{"compound": "ordered MgSe0.75S0.25", "space_group": "R3m, no. 160", "system": "element: Se", "method": "DFT-r2SCAN", "average Se 3d5/2 screening shift [eV]": 1.38}